First-principles data

We ran rev-vdW-DF2 on PH3 adspecies on the Al termination of NiAl(100) and found that its closest P(ads)–Al(surf) contact is 2.44 Å and its longest P-H bond length in the adsorbate is 1.43 Å.